According to r²SCAN, the (100) surface of Nb6OsAl (Pm-3) has a specific surface energy of 2.55 J/m2.
According to r²SCAN, KCu₂VS₄ (#40) (remark: another defect is cheaper) has an E_form of the lowest-energy stoichiometric antisite pair of 1.94 eV.